* β1-NiZn [P4/mmm]: r2SCAN unscreened Drude plasma energy 6.47 eV, unscreened plasma energy (minimum over polarisation directions) 5.51 eV, energy of the lowest plasmon mode 13.28 eV, plasmonic quality factor −ε_1/ε_2 at 633 nm 0.59, opaque-surface solar absorptance α_sol 37 %, VLT (10 nm film) 35 %